{"compound": "monoclinic zirconium dioxide", "space_group": "No. 14", "system": "K substituting for Zr (K_{Zr})", "method": "DD-RSH-CAM", "displacement of the K atom from the lattice site (charge +1) [Å]": 0.64}